Simulation summary

Cd3Mg4O7 in Imm2 (-1% uniaxial strain along [010]) was studied in DFT-LDA, where its calculated smallest valence-to-conduction band gap at the same k-point equals 1.114 eV.